| Formula | Symmetry | Theory | Frequency ω of the strongest infrared-active mode [1/cm] | Band strength A of the most intense IR absorption [km/mol] | Combined IR intensity of all vibrational modes [km/mol] | ω$_{LO}$,max [1/cm] |
|---|---|---|---|---|---|---|
| Cs2LiAl3F12 | R-3m | r2SCAN | 551 | 1354 | 5450 | 785 |
| Hg2PCl2 | C2/m | r2SCAN+rVV10 and r2SCAN | 75 | 119 | 685 | 361 |
| calcio-olivine (calcium orthosilicate) | - | r2SCAN | 852 | 721 | 4372 | 1014 |
| Rb$_2$NaTiF$_6$ | Immm | r2SCAN+U and HSE06 | 504 | 479 | 2163 | 583 |
| CaAu2SnSe4 | I222 | r2SCAN+rVV10 and r2SCAN | 204 | 401 | 1071 | 245 |
| YMg$_2$Cr$_3$S$_8$ | R-3m | r2SCAN and HSE06 | 366 | 1308 | 5540 | 405 |
| palmierite-type tribasic barium phosphate | - | r2SCAN | 987 | 3588 | 8253 | 1113 |
| Ni$_2$MnF$_6$ | P-31m | r2SCAN+U and HSE06 | 380 | 1014 | 1987 | 517 |
| Cs2PuO2Cl4 | C2/m | r2SCAN+rVV10 and HSE06 | 941 | 571 | 1301 | 964 |
| La$_3$AgSiS$_7$ | P6$_3$ | r2SCAN | 489 | 1049 | 5616 | 560 |
| NaSrAs | P-62m | r2SCAN+rVV10 and r2SCAN | 128 | 175 | 654 | 221 |
| AgCu$_2$F$_6$ | P2$_1$/c | r2SCAN and HSE06 | 477 | 631 | 2050 | 598 |
| nickel(II) metaphosphate | C2/c | r2SCAN+U and HSE06 | 888 | 1520 | 6827 | 1352 |
| NaH$_2$PO$_4$·2H$_2$O | P2$_1$2$_1$2$_1$ | r2SCAN | 2643 | 3513 | 15635 | 3721 |
| Na2Mo3Te3O16 | C2 | r2SCAN | 704 | 3224 | 21351 | 956 |
| Ni$_3$B$_7$O$_{13}$I | F-43c | r2SCAN+U and HSE06 | 973 | 10132 | 21624 | 1245 |
| Mn$_3$Cr$_2$Ge$_3$O$_{12}$ garnet | - | r2SCAN+U and HSE06 | 711 | 3024 | 13618 | 824 |
| Ga$_2$Te$_2$Se | Cc | r2SCAN+rVV10 and r2SCAN | 221 | 127 | 882 | 258 |
| BaTi$_2$F$_{10}$ | C2/c | r2SCAN | 610 | 1124 | 5705 | 740 |
| SrGe$_3$Se$_4$ | Pm | r2SCAN+rVV10 and r2SCAN | 149 | 595 | 2388 | 254 |
| barium hexafluoridoplatinate(IV) | R-3 | r2SCAN | 552 | 770 | 1558 | 613 |
| Sr$_3$Ni$_2$O$_6$ | R-3c | r2SCAN+U and HSE06 | 256 | 1288 | 6155 | 623 |
| CaFe$_2$F$_{10}$ | Pc | r2SCAN+U and HSE06 | 621 | 527 | 4126 | 764 |
| LiSr$_2$(CN$_2$)I$_3$ | Fd-3m | r2SCAN | 2027 | 2877 | 4988 | 2041 |
| FeC$_6$N$_6$H$_4$ | P2$_1$/c | r2SCAN+rVV10 and r2SCAN | 3093 | 10714 | 35695 | 3232 |
| Fe$_3$OF$_5$ | C2/m | r2SCAN+U and HSE06 | 277 | 412 | 3062 | 703 |
| InSe$_3$ | P1 | r2SCAN+rVV10 and r2SCAN | 209 | 94.1 | 435 | 251 |
| Mg3CdTe4 | P-43m | r2SCAN+rVV10 and r2SCAN | 244 | 1391 | 1802 | 287 |
| Sr$_4$CoMn$_2$O$_9$ | P1 | r2SCAN+U and HSE06 | 389 | 930 | 11422 | 725 |
| Sr$_2$CaSe$_3$ | Immm | r2SCAN+rVV10 and r2SCAN | 163 | 378 | 1379 | 236 |
| CaInMo$_2$O$_8$ | I-4 | r2SCAN+U and HSE06 | 683 | 3678 | 11400 | 864 |
| Mo$_3$Se$_2$S$_4$ | P3m1 | r2SCAN+rVV10 and r2SCAN | 294 | 96.6 | 181 | 466 |